crystal & space group & functional & result \\
\hline
BiNi$_2$SnO$_6$ & R3 & r²SCAN+U shifted to the HSE06 gap & n(E ⊥ c) at 589 nm 2.83; refractive index at 589 nm for light polarized along c 2.11 \\
Nb$_2$PS$_{10}$ & P2$_1$2$_1$2 & r²SCAN+rVV10 shifted to the HSE06 gap & n (E ∥ a, λ = 589 nm) 2.80; refractive index n$_b$ at 589 nm 2.46; refractive index at 589 nm for light polarized along c 2.46 \\
BaAl4S7 & Pmn21 & r²SCAN shifted to the HSE06 gap & n (E ∥ a, λ = 589 nm) 2.23; refractive index n$_b$ at 589 nm 2.21; refractive index at 589 nm for light polarized along c 2.21 \\
CaLaAuTe$_3$ & P2$_1$/m & r²SCAN+rVV10 shifted to the HSE06 gap & refractive index n$_b$ at 589 nm 3.47; refractive index at 22° from [001] at a wavelength of 589 nm 3.48; index of refraction at 10° to the a-axis for a wavelength of 589 nm 3.80 \\
Na$_3$BeO$_3$ & P2$_1$/c & r²SCAN shifted to the HSE06 gap & index of refraction at 6° to the a-axis for a wavelength of 589 nm 1.68; refractive index approximately perpendicular to (001) at a wavelength of 589 nm 1.93; refractive index n$_b$ at 589 nm 2.44 \\
Sr(SeH)Br & C2/m & r²SCAN+rVV10 shifted to the HSE06 gap & refractive index n$_b$ at 589 nm 1.85; index of refraction at 34° to the a-axis for a wavelength of 589 nm 1.86; refractive index at 21° from [001] at a wavelength of 589 nm 1.88 \\
PtGeAs & Pbca & r²SCAN shifted to the HSE06 gap+SOC & n (E ∥ a, λ = 589 nm) 4.43; refractive index n$_b$ at 589 nm 4.44; refractive index at 589 nm for light polarized along c 4.48 \\
CuSeO$_3$ & C2/m & r²SCAN+rVV10 shifted to the HSE06 gap & refractive index at 56° from [001] at a wavelength of 589 nm 1.92; index of refraction at 27° to the a-axis for a wavelength of 589 nm 2.00; refractive index n$_b$ at 589 nm 2.11 \\
C$_{12}$H$_{12}$CuN$_2$O$_7$S & P$\bar{1}$ & r²SCAN+rVV10 shifted to the HSE06 gap & refractive index at 33° from [001] at a wavelength of 589 nm 1.69; index of refraction at 589 nm along a principal axis tilted 20° from b 1.80; index of refraction at 20° to the a-axis for a wavelength of 589 nm 1.87 \\
La2BiInO7 & Imma & r²SCAN shifted to the HSE06 gap & n (E ∥ a, λ = 589 nm) 2.27; refractive index n$_b$ at 589 nm 2.19; refractive index at 589 nm for light polarized along c 2.20 \\
HgCd$_2$SeS$_2$ & Cmc2$_1$ & r²SCAN+rVV10 shifted to the HSE06 gap & n (E ∥ a, λ = 589 nm) 2.66; refractive index n$_b$ at 589 nm 2.67; refractive index at 589 nm for light polarized along c 2.72 \\
C$_{14}$H$_{14}$CdN$_6$O$_3$S$_2$ & C2/c & r²SCAN+rVV10 shifted to the HSE06 gap & refractive index at 36° from [001] at a wavelength of 589 nm 1.58; index of refraction at 31° to the a-axis for a wavelength of 589 nm 1.95; refractive index n$_b$ at 589 nm 1.99 \\